DFT results

Al₄Ni₂RhIr in R3̄m, (112̄0) surface, 4.2 Å film by HSE06 (remark: doubtful: it includes the strain energy of another functional's geometry) => E_surf 1.9 J/m2
La4YSe5 in I4/m, (001) surface, 9.0 Å film by HSE12s (remark: doubtful: it includes the strain energy of another functional's geometry) => E_surf 0.5 J/m2
PtLaMg₂ in Cmcm, (010) surface, 15.5 Å film by PBEsol => E_surf 0.9 J/m2
Pd₂Zr₃Hf in P4mm, (110) surface, 7.0 Å film by r²SCAN => E_surf 1.9 J/m2
Pt2Ni3Al5 in P2/m, (110) surface, 8.2 Å film by PBEsol => E_surf 2.0 J/m2
AlLa₂Si in Amm2, (010) surface, 11.2 Å film by HISS+SOC (remark: doubtful: it includes the strain energy of another functional's geometry) => E_surf 1.2 J/m2
NbHf₄N₅ in I4/m, (001) surface, 9.0 Å film by SevenNet-l3i5 (machine-learned potential) => E_surf 1.3 J/m2
WTi₂CaO₈ in C2/m, (110) surface, 14.1 Å film by LDA+U (remark: doubtful: it includes the strain energy of another functional's geometry) => E_surf 1.2 J/m2
TiV5 in Cmmm, (100) surface, 10.8 Å film by HSE06 (remark: doubtful: it includes the strain energy of another functional's geometry) => E_surf 2.5 J/m2
SnAuU in P6₃/mmc, (112̄0) surface, 5.0 Å film by PBEsol+SOC (remark: doubtful: the cells may be in different spin or electronic states, so their differences needn't come from the stated change) => E_surf 1.1 J/m2
In₅YCa₄ in P4/mmm, (110) surface, 8.0 Å film by r²SCAN => E_surf 0.8 J/m2
Y5AsSb4 in I4/mmm, (001) surface, 15.1 Å film by LDA (remark: doubtful: it includes the strain energy of another functional's geometry) => E_surf 0.8 J/m2